With r2SCAN+rVV10, we obtain for one Sn atom on a free-standing octahedral (1T) SnS$_2$ monolayer missing one S atom from the upper face and a nearest S atom from the lower face (at its deepest site) a site-projected moment of Sn (Hirshfeld scheme) of 0.00 μB and a total magnetic moment of 0 μB.